Relaxed structures from a DFT study of these cases:
- C on O's site with added H near the interface of amorphous Al2O3 on bixbyite In2O3(001)
- C on O's site near the interface of amorphous Al2O3 on bixbyite In2O3(001)

They can include metastable forms and reference structures, such as a clean host or a free molecule. Learned potentials proposed many of the starting structures, and made any amorphous part.

A periodic cell (Al44CIn48O137, charge +5, net moment 1 μB), relaxed in HSE06:
230
Lattice="10.1571 0 0 0 10.1571 0 0 0 26.5713" pbc="T T T"
O 1.589 1.104 0.068
O 6.502 3.962 0.195
O 1.965 4.438 0.318
O 3.865 9.516 0.383
In 0.025 5.057 0.706
In 2.704 7.797 0.754
In 7.913 2.678 1.02
In 7.538 7.741 1.034
In 0.18 9.756 0.971
In 5.275 5.427 1.052
In 5.32 0.575 1.211
In 2.711 2.732 1.268
O 9.319 1.192 2.027
O 1.063 6.351 2.04
O 6.295 9.09 2.105
O 4.18 4.087 2.198
O 3.969 6.84 2.221
O 1.676 9.047 2.331
O 8.868 4.13 2.382
O 6.745 6.301 2.43
O 9.032 8.61 2.404
O 6.554 1.738 2.579
O 3.77 1.346 2.801
In 2.615 5.338 3.014
In 7.831 0.075 3.211
O 1.655 3.453 3.165
In 9.887 2.614 3.522
In 0.404 7.661 3.521
In 5.106 2.853 3.589
In 5.516 7.731 3.555
In 2.574 10.143 3.825
In 7.868 5.228 3.887
O 1.207 1.428 4.726
O 8.656 1.243 4.792
O 6.6 3.728 4.771
O 1.778 6.157 4.793
O 9.115 6.741 4.774
O 4.06 8.804 4.795
O 6.877 9.116 4.785
O 3.926 4.023 4.988
O 6.318 6.472 5.148
O 9.332 3.944 5.234
O 1.246 8.945 5.15
In 2.155 3.136 5.377
In 10.129 0.322 6.045
O 3.602 1.278 5.991
In 2.678 7.597 6.023
In 5.474 9.908 6.098
In 7.84 2.694 6.2
In 5.345 4.98 6.174
In 0.114 5.568 6.204
In 7.749 7.685 6.194
C 3.02 0.647 6.921
O 6.406 1.327 7.114
O 1.432 4.002 7.149
O 4.076 6.431 7.222
O 9.107 9.053 7.158
O 1.92 1.017 7.448
O 3.577 9.738 7.401
O 8.702 6.276 7.535
O 1.301 6.846 7.547
O 9.274 1.676 7.562
O 6.636 4.063 7.575
O 6.33 8.69 7.608
In 7.798 0.134 8.442
In 2.565 5.426 8.512
In 0.47 2.784 8.779
In 9.94 7.774 8.794
In 5.689 2.636 8.881
In 4.985 7.7 8.887
In 7.773 5.232 9.151
In 2.647 0.154 9.48
O 4.003 1.82 9.844
O 6.843 1.251 9.939
O 9.096 3.674 9.856
O 1.696 4.172 9.926
O 6.493 6.785 9.918
O 1.369 8.703 9.866
O 8.77 9.197 9.933
O 3.673 6.407 9.987
O 1.213 1.434 10.282
O 6.388 4.05 10.335
O 9.226 6.43 10.308
O 4.183 9.152 10.255
In 5.235 0.545 11.417
In 7.835 2.73 11.359
In 2.708 2.781 11.387
In 0.145 4.938 11.373
In 5.308 5.598 11.412
In 2.703 7.809 11.397
In 7.785 7.785 11.386
In 0.115 10 11.381
O 4.143 4.084 12.229
O 6.336 9.152 12.229
O 1.258 6.481 12.349
O 9.205 1.393 12.379
O 1.791 9.33 12.524
O 6.437 1.843 12.626
O 1.367 3.722 12.727
O 8.773 4.165 12.661
O 6.839 6.374 12.661
O 4.067 6.883 12.717
O 9.151 8.754 12.675
O 3.647 1.37 12.767
In 7.71 0.142 13.474
In 2.712 5.347 13.504
In 4.943 2.789 13.888
In 0.445 7.722 13.943
In 10.002 2.804 13.958
In 5.498 7.77 14.03
In 7.89 5.342 14.235
In 2.51 0.176 14.283
O 3.833 4.312 14.868
O 8.912 7.003 14.931
O 6.984 8.982 14.888
O 4.144 9.148 14.94
O 1.083 1.626 15.118
O 6.731 3.611 15.083
O 1.957 6.548 15.143
O 8.671 1.187 15.183
O 5.81 1.299 15.159
O 0.945 9.249 15.207
O 6.085 6.146 15.297
O 9.364 4.204 15.381
Al 7.252 2.043 15.8
Al 4.76 0.225 16.05
Al 8.017 8.124 15.966
Al 10.095 0.284 16.088
O 3.34 1.252 16.242
Al 6.081 4.741 16.312
O 1.643 3.958 16.478
Al 3.221 4.755 16.452
Al 1.9 2.143 16.76
Al 0.05 4.762 16.811
Al 1.782 7.123 16.812
O 9.151 9.097 16.925
O 4.723 3.994 17.192
O 0.188 6.47 17.308
O 7.055 7.625 17.345
O 7.525 4.88 17.412
O 5.642 10.005 17.496
O 0.625 1.122 17.552
O 7.341 2.103 17.553
O 3.107 6.134 17.58
O 1.498 8.512 17.9
Al 9.873 8.144 18.318
O 9.81 3.938 18.415
Al 7.492 6.327 18.408
Al 5.889 8.456 18.433
O 2.454 2.828 18.519
Al 8.043 3.474 18.468
Al 6.549 0.868 18.698
Al 4.189 3.176 18.665
O 4.215 8.185 18.89
O 5.953 6.458 19.226
Al 2.611 8.745 19.236
Al 0.762 0.72 19.288
Al 3.889 6.4 19.322
O 5.027 1.782 19.407
O 8.797 6.979 19.431
Al 1.128 3.577 19.503
O 6.86 9.428 19.53
O 9.789 9.507 19.608
O 6.911 3.896 19.724
O 4.227 4.56 19.733
O 2.459 0.256 19.752
O 7.735 1.455 20.021
O 2.243 7.249 20.089
O 0.316 2.168 20.241
Al 5.931 5.252 20.607
Al 8.255 9.859 20.619
O 1.844 4.705 20.674
Al 3.947 0.987 20.78
Al 6.52 2.541 20.927
O 4.405 6.334 21.202
Al 8.522 6.823 21.231
Al 1.569 6.32 21.41
O 3.113 2.415 21.54
Al 3.646 4.211 21.52
O 5.561 1.2 21.744
Al 9.336 2.273 21.652
O 7.281 5.709 21.693
O 5.464 3.917 21.804
O 7.862 8.411 21.756
O 3.743 9.484 21.79
O 9.176 0.53 22.026
O 10.029 6.173 21.961
O 7.805 2.964 22.106
Al 3.999 7.724 22.177
O 0.241 3.364 22.635
O 2.376 7.269 22.75
Al 1.934 2.781 22.93
O 1.505 0.926 22.975
Al 6.921 4.234 23.049
O 2.856 4.421 23.133
Al 2.958 10.139 23.212
Al 9.976 4.97 23.35
Al 6.908 8.354 23.275
Al 0.024 0.034 23.368
Al 5.715 1.206 23.476
O 5.203 7.765 23.498
O 0.15 8.518 23.898
O 6.876 10.041 23.968
O 8.427 4.737 24.098
O 6.079 5.376 24.149
O 4.104 0.926 24.161
O 6.168 2.73 24.191
O 7.935 7.444 24.354
Al 1.762 7.63 24.444
O 0.907 5.767 24.569
O 1.775 2.949 24.739
O 2.518 9.297 24.657
O 9.521 0.969 24.799
Al 4.851 6.43 24.834
Al 2.44 4.693 25.036
Al 7.487 5.876 25.114
Al 7.914 0.337 25.33
Al 9.433 7.808 25.31
O 3.163 6.827 25.386
Al 0.488 2.147 25.586
Al 5.315 3.248 25.62
O 4.207 4.639 25.626
Al 3.223 0.467 25.736
O 6.058 6.797 26.226
O 0.848 8.03 26.291
O 8.592 9.13 26.279
O 8.76 6.368 26.425
O 6.96 1.139 26.512
O 4.227 1.988 26.511
O 9.605 3.19 26.489

A periodic cell (Al44CIn48O137, charge +4), relaxed in HSE06:
230
Lattice="10.1571 0 0 0 10.1571 0 0 0 26.5713" pbc="T T T"
O 1.575 1.087 0.02
O 6.514 3.981 0.165
O 1.95 4.466 0.251
O 3.868 9.465 0.331
In 0.049 5.035 0.81
In 2.687 7.767 0.832
In 0.211 9.779 1.014
In 7.894 2.683 1.062
In 5.277 5.397 1.123
In 7.54 7.74 1.062
In 5.279 0.572 1.193
In 2.714 2.77 1.216
O 9.332 1.213 2.067
O 1.137 6.35 2.097
O 6.274 9.09 2.107
O 4.201 4.049 2.247
O 3.965 6.812 2.289
O 8.839 4.144 2.407
O 9.036 8.628 2.421
O 1.705 9.108 2.402
O 6.732 6.324 2.459
O 3.691 1.308 2.568
O 6.515 1.737 2.597
O 1.611 3.452 2.95
In 7.81 0.104 3.193
In 2.641 5.283 3.203
In 0.442 7.704 3.543
In 9.969 2.666 3.55
In 5.46 7.768 3.57
In 4.968 2.699 3.687
In 2.64 0.117 3.926
In 7.823 5.239 3.9
O 8.671 1.285 4.773
O 6.482 3.74 4.783
O 9.07 6.794 4.769
O 6.807 9.222 4.799
O 1.25 1.563 4.902
O 3.746 4.275 4.94
O 1.723 6.339 4.855
O 4.004 8.775 4.866
O 9.249 4.024 5.197
O 6.286 6.52 5.154
O 1.183 9.051 5.156
O 4.083 1.445 5.281
In 2.479 2.926 5.783
In 10.082 0.335 6.012
In 5.339 10.106 6.023
In 7.848 2.741 6.122
In 5.3 5.015 6.135
In 7.686 7.761 6.138
In 0.108 5.61 6.159
In 2.6 7.763 6.173
O 6.495 1.41 7.154
O 1.292 4.083 7.173
O 9.036 9.076 7.151
O 4.048 6.393 7.253
O 6.78 4.198 7.503
O 8.665 6.365 7.532
O 9.314 1.652 7.561
O 1.244 6.843 7.616
O 6.169 8.828 7.557
O 2.523 1.838 7.772
O 3.997 3.486 7.901
In 7.722 0.097 8.41
C 3.466 2.419 8.386
In 2.521 5.395 8.502
In 0.451 2.741 8.79
In 5.99 2.745 8.793
In 4.9 7.715 8.82
In 9.845 7.743 8.775
In 2.492 9.806 8.832
In 7.783 5.28 9.126
O 3.969 1.934 9.453
O 9.062 3.626 9.861
O 6.42 6.799 9.868
O 8.681 9.172 9.915
O 6.738 1.201 9.967
O 1.681 4.096 9.966
O 3.611 6.406 9.993
O 1.225 8.562 9.991
O 1.333 1.244 10.149
O 4.062 9.214 10.213
O 6.43 4.066 10.344
O 9.179 6.388 10.347
In 0.132 9.973 11.312
In 5.212 0.407 11.414
In 2.564 2.623 11.409
In 7.816 2.691 11.382
In 0.108 4.883 11.382
In 5.237 5.563 11.354
In 7.733 7.738 11.362
In 2.677 7.803 11.41
O 4.078 3.974 12.108
O 9.21 1.351 12.347
O 6.292 9.055 12.255
O 1.223 6.41 12.413
O 6.414 1.754 12.613
O 6.793 6.302 12.628
O 9.103 8.752 12.624
O 1.702 9.223 12.634
O 3.638 1.264 12.669
O 1.307 3.628 12.739
O 8.746 4.106 12.676
O 4.032 6.824 12.705
In 2.707 5.246 13.449
In 7.693 0.084 13.47
In 4.926 2.706 13.854
In 0.375 7.746 13.856
In 9.97 2.722 13.992
In 5.492 7.688 14.021
In 7.861 5.284 14.226
In 2.507 0.064 14.331
O 3.781 4.153 14.795
O 8.905 6.963 14.882
O 6.983 8.91 14.881
O 4.157 9.072 14.935
O 5.797 1.22 15.146
O 1.06 1.475 15.1
O 6.706 3.543 15.073
O 8.663 1.121 15.171
O 6.062 6.071 15.276
O 2.217 6.28 15.309
O 1.009 9.036 15.326
O 9.337 4.151 15.375
Al 7.233 1.978 15.793
Al 8.014 8.061 15.97
Al 4.766 0.143 16.062
Al 10.122 0.185 16.108
O 3.321 1.152 16.226
Al 6.052 4.677 16.311
Al 3.111 4.856 16.323
O 1.611 3.868 16.445
Al 1.911 2.092 16.774
Al 0.041 4.704 16.802
Al 1.756 7.106 16.834
O 9.132 9.051 16.928
O 4.638 4.02 17.136
O 0.148 6.432 17.246
O 7.059 7.561 17.344
O 7.498 4.821 17.403
O 0.624 1.068 17.549
O 7.302 2.053 17.54
O 5.627 9.916 17.512
O 3.003 6.07 17.688
O 1.46 8.469 17.957
O 9.787 3.898 18.404
Al 7.513 6.266 18.412
Al 9.845 8.121 18.352
O 2.43 2.785 18.517
Al 8.02 3.41 18.475
Al 5.882 8.352 18.494
Al 4.156 3.191 18.624
Al 6.503 0.821 18.704
O 4.18 8.122 18.91
Al 0.742 0.697 19.3
O 6.011 6.486 19.27
Al 2.593 8.72 19.282
O 4.988 1.772 19.366
Al 3.755 6.35 19.364
O 8.815 6.945 19.435
Al 1.114 3.555 19.498
O 6.835 9.396 19.553
O 9.752 9.499 19.614
O 6.9 3.894 19.718
O 4.232 4.545 19.726
O 2.438 0.24 19.755
O 7.702 1.446 19.995
O 2.192 7.243 20.141
O 0.293 2.152 20.236
O 1.84 4.704 20.637
Al 5.919 5.26 20.612
Al 8.227 9.848 20.64
Al 3.936 0.984 20.77
Al 6.512 2.544 20.926
O 4.37 6.313 21.204
Al 8.514 6.806 21.245
O 3.1 2.407 21.531
Al 3.645 4.194 21.516
Al 1.562 6.286 21.466
O 5.554 1.195 21.725
Al 9.335 2.266 21.669
O 7.273 5.692 21.704
O 5.457 3.91 21.801
O 7.856 8.391 21.777
O 3.732 9.466 21.772
O 9.152 0.523 22.029
O 10.013 6.152 21.973
O 7.8 2.959 22.095
Al 3.993 7.707 22.202
O 0.231 3.373 22.615
O 2.37 7.266 22.774
O 1.477 0.92 22.946
Al 1.916 2.779 22.926
Al 6.917 4.223 23.066
O 2.819 4.433 23.098
Al 2.929 10.128 23.188
Al 6.909 8.322 23.314
Al 0.001 0.027 23.386
Al 9.958 4.963 23.374
Al 5.703 1.185 23.469
O 5.201 7.741 23.51
O 0.124 8.516 23.924
O 6.869 10.025 23.98
O 4.084 0.908 24.122
O 8.417 4.706 24.122
O 6.16 2.715 24.172
O 6.083 5.366 24.162
O 7.929 7.409 24.397
O 0.895 5.79 24.548
Al 1.754 7.627 24.474
O 2.493 9.293 24.629
O 1.736 2.962 24.715
O 9.494 0.987 24.789
Al 4.84 6.394 24.878
Al 2.416 4.714 25.036
Al 7.479 5.832 25.175
Al 7.906 0.333 25.352
O 3.152 6.819 25.405
Al 9.431 7.792 25.352
Al 0.468 2.155 25.594
Al 5.313 3.249 25.605
O 4.196 4.63 25.595
Al 3.207 0.443 25.721
O 6.048 6.759 26.266
O 0.853 8.033 26.321
O 8.593 9.132 26.299
O 4.222 1.983 26.443
O 6.956 1.144 26.529
O 9.598 3.186 26.528
O 8.773 6.348 26.471

A periodic cell (Al44In48O138), relaxed in r2SCAN:
230
Lattice="10.1571 0 0 0 10.1571 0 0 0 26.5713" pbc="T T T"
O 6.583 4.032 0.077
O 1.957 4.501 0.178
O 3.889 9.412 0.288
In 2.661 7.729 0.88
In 0.087 4.935 0.978
In 0.213 9.782 1.028
In 7.891 2.669 1.104
In 7.571 7.71 1.098
In 5.268 0.536 1.222
In 2.714 2.777 1.159
In 5.304 5.395 1.155
O 9.328 1.205 2.065
O 1.188 6.391 2.072
O 6.291 9.068 2.101
O 4.21 3.998 2.175
O 3.985 6.772 2.281
O 8.775 4.117 2.444
O 9.053 8.614 2.402
O 1.727 9.119 2.352
O 3.656 1.317 2.513
O 6.752 6.294 2.473
O 6.509 1.719 2.582
O 1.407 3.575 2.648
In 2.652 5.224 3.237
In 7.829 0.093 3.254
In 9.992 2.655 3.646
In 0.437 7.688 3.562
In 5.483 7.729 3.621
In 4.949 2.684 3.707
In 2.635 0.143 3.947
In 7.784 5.201 3.998
O 8.708 1.26 4.816
O 6.462 3.673 4.815
O 3.71 4.204 4.843
O 1.694 6.282 4.83
O 9.071 6.779 4.772
O 4 8.751 4.813
O 6.812 9.166 4.792
O 1.334 1.669 4.878
O 1.182 9.026 5.067
O 4.11 1.368 5.231
O 9.229 4.01 5.222
O 6.292 6.439 5.197
In 0.048 0.367 6.097
In 2.708 2.825 6.089
In 2.608 7.718 6.107
In 5.339 10.048 6.07
In 7.827 2.713 6.223
In 5.249 4.922 6.235
In 0.126 5.575 6.204
In 7.708 7.734 6.192
O 6.403 1.385 7.167
O 1.274 4.058 7.201
O 4.078 6.534 7.188
O 9.081 9.073 7.165
O 1.829 0.115 7.369
O 9.249 1.677 7.602
O 4.047 3.732 7.65
O 6.825 4.121 7.558
O 8.725 6.348 7.551
O 1.335 6.845 7.625
O 6.27 8.797 7.577
O 2.191 1.547 7.732
In 7.758 0.167 8.406
In 2.68 5.261 8.439
In 0.507 2.737 8.772
In 5.561 2.711 8.768
In 4.922 7.712 8.791
In 9.945 7.788 8.76
In 7.791 5.229 9.102
In 2.657 0.141 9.359
O 6.806 1.29 9.934
O 9.123 3.655 9.884
O 6.461 6.804 9.861
O 8.723 9.208 9.945
O 4.038 1.737 10.006
O 1.72 4.126 9.999
O 3.662 6.341 9.997
O 1.317 8.697 9.98
O 6.375 4.052 10.316
O 9.213 6.429 10.342
O 4.133 9.107 10.265
O 1.22 1.365 10.376
In 5.238 0.536 11.342
In 7.799 2.71 11.293
In 0.147 4.882 11.329
In 5.281 5.584 11.322
In 2.684 7.765 11.343
In 7.751 7.778 11.31
In 0.099 9.978 11.348
In 2.687 2.701 11.385
O 4.15 4.036 12.216
O 6.287 9.125 12.243
O 9.188 1.369 12.403
O 1.241 6.415 12.384
O 6.44 1.817 12.646
O 6.821 6.362 12.639
O 8.768 4.117 12.67
O 4.045 6.868 12.717
O 9.097 8.754 12.687
O 1.699 9.187 12.683
O 1.373 3.651 12.791
O 3.629 1.308 12.87
In 2.744 5.269 13.43
In 7.678 0.137 13.451
In 0.42 7.735 13.842
In 4.938 2.753 13.865
In 9.996 2.735 13.953
In 5.515 7.753 13.961
In 7.897 5.315 14.189
In 2.557 0.082 14.298
O 3.899 4.31 14.861
O 8.942 6.981 14.925
O 6.982 8.969 14.894
O 4.157 9.067 15.032
O 1.077 1.438 15.124
O 6.738 3.583 15.084
O 8.692 1.13 15.217
O 5.814 1.267 15.194
O 6.127 6.166 15.287
O 2.128 6.306 15.265
O 9.374 4.172 15.39
O 1.119 8.928 15.464
Al 7.269 2.015 15.795
Al 8.003 8.085 15.955
Al 4.773 0.191 16.084
Al 10.145 0.19 16.121
O 3.353 1.211 16.324
Al 6.011 4.73 16.25
Al 3.104 4.972 16.321
O 1.651 3.914 16.467
Al 1.731 7.352 16.683
Al 1.914 2.122 16.779
Al 0.093 4.794 16.775
O 9.134 9.068 16.934
O 4.648 4.089 17.176
O 0.195 6.522 17.265
O 7.473 4.876 17.378
O 7.048 7.628 17.357
O 5.648 9.972 17.53
O 0.611 1.106 17.563
O 7.338 2.089 17.555
O 3.046 6.246 17.609
O 1.448 8.567 18.008
Al 9.852 8.114 18.349
Al 8.024 3.496 18.424
O 9.794 3.971 18.386
Al 7.467 6.305 18.39
O 2.422 2.803 18.537
Al 5.872 8.418 18.482
Al 4.148 3.211 18.607
Al 6.537 0.857 18.709
O 4.19 8.212 18.958
O 5.948 6.488 19.233
Al 0.729 0.697 19.296
Al 3.798 6.406 19.311
Al 2.584 8.749 19.32
O 5.007 1.811 19.38
O 8.777 6.952 19.426
Al 1.092 3.575 19.483
O 6.831 9.413 19.573
O 9.735 9.499 19.634
O 6.904 3.912 19.701
O 4.203 4.571 19.714
O 2.427 0.275 19.785
O 7.706 1.445 20.025
O 2.194 7.238 20.124
O 0.27 2.164 20.213
O 1.816 4.707 20.628
Al 5.902 5.271 20.601
Al 8.217 9.851 20.662
Al 3.94 0.996 20.769
Al 6.498 2.555 20.91
O 4.384 6.338 21.197
Al 8.505 6.811 21.236
O 3.099 2.418 21.524
Al 3.628 4.207 21.492
Al 1.559 6.291 21.459
Al 9.312 2.272 21.643
O 5.558 1.195 21.723
O 7.26 5.702 21.68
O 5.441 3.914 21.776
O 7.853 8.389 21.789
O 3.735 9.468 21.754
O 10 6.152 21.945
O 9.141 0.534 22.034
O 7.786 2.975 22.076
Al 4 7.713 22.213
O 0.217 3.38 22.577
O 2.357 7.293 22.747
O 1.468 0.921 22.919
Al 1.902 2.792 22.909
Al 6.907 4.213 23.07
O 2.8 4.465 23.059
Al 2.917 10.127 23.169
Al 6.923 8.287 23.346
Al 10.149 0.03 23.39
Al 9.939 4.963 23.362
Al 5.713 1.163 23.47
O 5.204 7.747 23.516
O 0.096 8.517 23.902
O 6.883 10.006 23.979
O 4.085 0.894 24.094
O 6.158 2.711 24.141
O 8.41 4.665 24.116
O 6.094 5.376 24.131
O 7.937 7.341 24.401
O 0.874 5.818 24.486
Al 1.736 7.626 24.474
O 2.495 9.28 24.599
O 1.716 2.984 24.678
O 9.487 1 24.773
Al 4.845 6.359 24.884
Al 2.42 4.767 25.016
Al 7.474 5.752 25.244
O 3.138 6.763 25.334
Al 7.914 0.326 25.368
Al 9.433 7.74 25.36
O 4.211 4.592 25.541
Al 0.469 2.165 25.587
Al 5.335 3.224 25.607
Al 3.221 0.415 25.714
O 6.042 6.743 26.255
O 0.873 8.014 26.263
O 8.598 9.112 26.277
O 4.242 1.955 26.405
O 1.592 1.075 26.529
O 6.933 1.169 26.493
O 9.591 3.172 26.525
O 8.793 6.305 26.496

A periodic cell (Al44CHIn48O137, charge +3), relaxed in r2SCAN:
231
Lattice="10.1571 0 0 0 10.1571 0 0 0 26.5713" pbc="T T T"
O 1.609 1.081 -0.001
O 6.589 4.021 0.12
O 1.994 4.519 0.246
O 3.893 9.432 0.32
In 0.083 5.024 0.854
In 2.689 7.731 0.853
In 0.231 9.778 1.012
In 7.925 2.685 1.079
In 5.291 5.386 1.124
In 7.575 7.73 1.063
In 5.302 0.557 1.194
In 2.747 2.78 1.183
O 9.355 1.208 2.056
O 1.184 6.366 2.104
O 6.31 9.087 2.088
O 4.241 4.023 2.272
O 3.996 6.778 2.279
O 8.867 4.142 2.417
O 6.768 6.308 2.449
O 9.068 8.617 2.426
O 1.732 9.111 2.394
O 3.711 1.302 2.546
O 6.547 1.729 2.588
O 1.584 3.475 2.83
In 7.826 0.087 3.22
In 2.675 5.24 3.229
In 10.023 2.655 3.567
In 0.486 7.71 3.563
In 5.512 7.757 3.561
In 4.993 2.649 3.716
In 2.696 0.098 3.926
In 7.86 5.241 3.914
O 8.737 1.274 4.751
O 6.528 3.716 4.751
O 9.122 6.797 4.777
O 4.032 8.7 4.76
O 6.809 9.202 4.814
O 1.322 1.591 4.928
O 1.769 6.301 4.854
O 3.764 4.157 5.003
O 6.34 6.499 5.146
O 9.304 4.017 5.206
O 1.254 9.046 5.17
O 4.128 1.353 5.273
In 10.142 0.338 6.004
In 2.624 2.762 6.004
In 7.891 2.716 6.111
In 5.346 4.997 6.11
In 0.16 5.596 6.172
In 2.697 7.721 6.153
In 7.735 7.769 6.155
In 5.256 9.967 6.16
O 6.578 1.323 7.058
O 1.396 4.079 7.228
O 9.139 9.08 7.159
O 4.069 6.241 7.279
O 9.383 1.673 7.546
O 6.813 4.172 7.455
O 8.709 6.344 7.534
O 3.559 9.143 7.542
O 1.266 6.891 7.592
O 6.355 8.743 7.595
O 2.812 1.862 7.964
In 7.783 0.122 8.394
In 5.874 2.683 8.63
In 2.467 5.472 8.569
C 3.749 2.51 8.807
In 0.478 2.804 8.805
In 4.851 7.794 8.774
In 9.876 7.771 8.781
H 3.358 3.504 9.056
In 7.733 5.298 9.108
In 2.593 0.014 9.153
O 9.037 3.675 9.839
O 6.763 1.25 9.912
O 6.376 6.84 9.861
O 1.282 8.694 9.912
O 8.692 9.199 9.935
O 3.793 1.791 10.027
O 3.59 6.463 10.007
O 1.599 4.204 10.055
O 1.165 1.332 10.234
O 6.354 4.075 10.262
O 9.146 6.448 10.345
O 4.073 9.212 10.335
In 7.757 2.736 11.31
In 5.222 5.591 11.325
In 7.682 7.797 11.343
In 0.057 10.002 11.337
In 5.181 0.539 11.391
In 0.045 4.934 11.4
In 2.667 7.861 11.407
In 2.51 2.668 11.521
O 4.048 4.045 12.156
O 6.26 9.145 12.256
O 9.142 1.396 12.372
O 1.199 6.469 12.376
O 6.369 1.847 12.607
O 6.768 6.355 12.63
O 8.685 4.133 12.674
O 4.017 6.884 12.711
O 9.064 8.775 12.662
O 1.649 9.262 12.657
O 3.59 1.313 12.836
O 1.257 3.693 12.822
In 2.691 5.31 13.437
In 7.639 0.151 13.472
In 4.897 2.776 13.884
In 0.375 7.765 13.866
In 9.912 2.744 14.011
In 5.475 7.747 14.004
In 7.838 5.335 14.222
In 2.514 0.103 14.339
O 3.794 4.27 14.825
O 8.894 7.007 14.909
O 6.956 8.967 14.896
O 4.128 9.082 15.008
O 1.037 1.472 15.12
O 6.69 3.59 15.091
O 8.652 1.161 15.197
O 5.792 1.255 15.15
O 6.058 6.141 15.288
O 2.119 6.342 15.257
O 9.326 4.211 15.393
O 1.073 8.979 15.434
Al 7.22 2.024 15.806
Al 7.991 8.114 15.974
Al 4.755 0.193 16.079
Al 10.127 0.215 16.137
O 3.323 1.219 16.271
Al 6.02 4.737 16.308
Al 3.081 4.958 16.323
O 1.607 3.931 16.458
Al 1.723 7.319 16.723
Al 1.898 2.149 16.791
Al 0.052 4.802 16.798
O 9.115 9.1 16.94
O 4.617 4.086 17.154
O 0.161 6.535 17.255
O 7.479 4.88 17.396
O 7.04 7.621 17.354
O 5.635 9.976 17.52
O 0.603 1.127 17.569
O 7.302 2.105 17.553
O 3.013 6.227 17.616
O 1.442 8.577 17.99
O 9.785 3.979 18.406
Al 7.481 6.316 18.41
Al 9.842 8.146 18.361
O 2.414 2.831 18.531
Al 8.019 3.482 18.459
Al 5.867 8.416 18.492
Al 4.142 3.23 18.62
Al 6.512 0.867 18.713
O 4.177 8.208 18.941
O 5.963 6.515 19.25
Al 0.727 0.73 19.312
Al 3.772 6.414 19.322
Al 2.579 8.773 19.307
O 4.989 1.82 19.375
O 8.788 6.975 19.439
Al 1.096 3.602 19.504
O 6.824 9.431 19.571
O 9.735 9.529 19.635
O 6.894 3.937 19.711
O 4.203 4.592 19.718
O 2.426 0.295 19.785
O 7.7 1.475 20.006
O 2.179 7.267 20.12
O 0.279 2.194 20.239
Al 5.901 5.295 20.609
O 1.824 4.729 20.663
Al 8.215 9.881 20.657
Al 3.937 1.019 20.774
Al 6.508 2.578 20.919
O 4.371 6.348 21.204
Al 8.505 6.834 21.248
O 3.104 2.442 21.542
Al 3.635 4.237 21.517
Al 1.546 6.327 21.452
O 5.562 1.217 21.725
Al 9.339 2.301 21.679
O 7.255 5.73 21.702
O 5.449 3.936 21.79
O 7.857 8.418 21.789
O 3.738 9.486 21.766
O 9.147 0.558 22.041
O 10 6.175 21.972
O 7.804 3.002 22.08
Al 4 7.731 22.21
O 0.244 3.393 22.633
O 2.363 7.295 22.758
Al 1.934 2.805 22.946
O 1.484 0.939 22.955
Al 6.913 4.244 23.06
O 2.845 4.466 23.119
Al 2.933 10.14 23.186
Al 6.92 8.321 23.331
Al 0.004 0.044 23.385
Al 9.953 4.983 23.379
Al 5.717 1.187 23.469
O 5.204 7.764 23.523
O 0.122 8.531 23.916
O 6.885 10.029 23.984
O 4.097 0.91 24.12
O 8.415 4.699 24.123
O 6.174 2.727 24.154
O 6.083 5.381 24.153
O 7.936 7.384 24.4
O 0.883 5.822 24.54
Al 1.752 7.634 24.467
O 2.512 9.285 24.62
O 1.764 2.988 24.731
O 9.508 1.003 24.79
Al 4.859 6.411 24.88
Al 2.45 4.765 25.043
Al 7.48 5.798 25.21
Al 9.442 7.772 25.345
Al 7.925 0.34 25.357
O 3.15 6.783 25.364
Al 0.494 2.162 25.593
Al 5.356 3.244 25.61
O 4.235 4.622 25.63
Al 3.23 0.423 25.722
O 6.059 6.771 26.264
O 0.873 8.027 26.304
O 8.611 9.129 26.288
O 4.261 1.975 26.435
O 6.964 1.172 26.509
O 9.63 3.192 26.529
O 8.796 6.335 26.478
